First-principles data

With DFT (r2SCAN), we obtain for Gd3YO6 (R-3, rhombohedral) an enthalpy of formation of -3.8 eV/atom.
Calculations on the (041) surface of CsNdCdTe3 (Cmcm, orthorhombic) with r2SCAN+rVV10 yield a γ_surf of 0.4 J m⁻².
Calculations on Ni5In (P6/mmm, hexagonal) with DFT (r2SCAN) yield a density ρ of 8.94 g/cm3, an energy relative to competing phases of 138 meV/atom, an energy of cohesion of 4.21 eV/atom and a density of states at the Fermi energy of 0.88 per eV per atom.
Calculations on Ti2IrAl3 (P63/mmc, hexagonal) with DFT (r2SCAN) yield an enthalpy of formation of -0.7 eV/atom.
With DFT (r2SCAN), we obtain for MgPd8 (I4/mmm, tetragonal) a bulk modulus K of 168 GPa.
Calculations on MgGeAsP (I212121, orthorhombic) with hybrid DFT (HSE06) yield a calculated E_gap of 1.9 eV.
With DFT (r2SCAN), we obtain for Au2RuSn (P4/mmm, tetragonal) a density ρ of 14.88 g/cm3, an energy of cohesion of 3.99 eV/atom and a density of states at the Fermi energy of 0.412 per eV per atom.
With hybrid DFT (HSE06), we obtain for CuAlGeSe4 (I-4) a calculated minimum direct energy gap of 2.13 eV.